Within HSE06+D3(BJ), WReS2Te2 in Cm (at 2 GPa) is found to have a theoretical band-gap energy of 0.00 eV.

Within rev-vdW-DF2, Ti2WS4Se2 in Cm is found to have a theoretical band-gap energy of 0.00 eV.

Sn4SSeTe2 in Cmmm was studied in revTPSS, where its theoretical band-gap energy equals 0.00 eV.

Within AM05, RbPH in P1 is found to have a theoretical band-gap energy of 1.93 eV.

Within DFT-LDA, AgSnGe2Te4 in P2/m (uniaxial ε_[010] = +1.5%, ε⊥ = 0) is found to have a theoretical band-gap energy of 0.00 eV.

Within DFT-LDA, Fe2Ir3 in C2/m (magnetic configuration: parallel) is found to have a theoretical band-gap energy of 0.00 eV.

ScPt5Sb in P4/mmm (at 3 GPa) was studied in hybrid DFT (HSE06), where its theoretical band-gap energy equals 0.00 eV.

SnGe2SiSe8 in P-4 was studied in DFT (PBEsol), where its theoretical band-gap energy equals 1.40 eV.

PdCo2PtSn2 in P3m1 was studied in DFT (r2SCAN), where its theoretical band-gap energy equals 0.00 eV.

C4H10N2S4 in P21/c was studied in vdW-DF-cx, where its theoretical band-gap energy equals 0.38 eV.

VSb3Se8 in R-3m was studied in HSE06+D3(BJ), where its theoretical band-gap energy equals 0.00 eV.

Within PBE0, C50H56F4N4S2 in P-1 is found to have a theoretical band-gap energy of 1.34 eV.

Within hybrid DFT (HSE06), L12 TiPt3 in Pm-3m (uniaxial strain ∥ [110]: -3%) is found to have a theoretical band-gap energy of 0.00 eV.

Within DFT-LDA, Cu4ScInAl2S4Se4 in C2 is found to have a theoretical band-gap energy of 1.02 eV.

Within HSE06+D3(BJ), C10H8I2N2Pt in C2/c (at 6 GPa) is found to have a theoretical band-gap energy of 2.11 eV.

Within MS-B86bl, Hf4MnCu in P4/mmm is found to have a theoretical band-gap energy of 0.00 eV.

NbIrSi in Pnma (lattice fixed to that of ZrIrSi) was studied in WC, where its theoretical band-gap energy equals 0.00 eV.

Na2TaNbO6 in R3 was studied in DFT (PBEsol), where its theoretical band-gap energy equals 2.69 eV.

CH4P2S in P21212 (at 0.5 GPa) was studied in HSE06+D3, where its theoretical band-gap energy equals 2.07 eV.

Within hybrid DFT (HSE06), Sc4SbTe3 in Fmmm is found to have a theoretical band-gap energy of 0.00 eV.

W2VS3Se3 in Cm (+3% biaxial strain in the (100) plane) was studied in r²SCAN+D3(BJ), where its theoretical band-gap energy equals 0.00 eV.

HfZrAl4 in F-43m was studied in hybrid DFT (HSE06), where its theoretical band-gap energy equals 0.00 eV.

Within GW (G0W0 from PBE), C7H9NO2S in P1 (at 2 GPa) is found to have a theoretical band-gap energy of 6.17 eV.

Within B3LYP, Zn6S5Te in R3 is found to have a theoretical band-gap energy of 3.13 eV.